We ran PBEsol on the band of the antisymmetric C-H stretch of CH3 bonded to N (the highest in wavenumber of 3 such; one mode per cell) at the reacting site before the step O-H* + (O)2Hf(NEtMe)2* → (O)3Hf(NEtMe)* + HNEtMe (earlier: Hf(NEtMe)4 binds at O-H and loses NEtMe as HNEtMe, then the grafted group loses NEtMe as HNEtMe to another O-H) on amorphous SiO₂ surface model (OH coverage = 4.1 nm⁻²) (1.5 nm² per periodic cell) (remark: not checked against measurements; one small patch, and a learned potential made the glass; rough, from few k-points) and found that its integrated IR absorption intensity per cell, summed over both in-plane polarisations is 25 km/mol.

We ran HSE06 on the complex formed by substitutional Y on the Hf site and substitutional Sr on the Hf site in hafnium oxide [#29] (global-minimum configuration found for each charge state) (remark: the pair may not be bound; not checked against measurements) and found that its E_f(strained) − E_f(unstrained) for q = -3 at EF = E_VBM, hydrostatic ΔV/V0 = -1.5% is 500 meV, its E_f(strained) − E_f(unstrained) for q = -3 at EF = E_VBM, hydrostatic ΔV/V0 = +1.5% is -474 meV, its strain-induced shift in formation energy under -2% in-plane biaxial strain on (001), q = -3, EF = E_VBM is 755 meV, its strain-induced shift in formation energy under +2% in-plane biaxial strain on (001), q = -3, EF = E_VBM is -782 meV, its ΔE^f (q = -3, EF = Ev, σ ∥ [100], ε = -1%) is 58 meV and its ΔE^f (q = -3, EF = Ev, σ ∥ [100], ε = +1%) is -54 meV.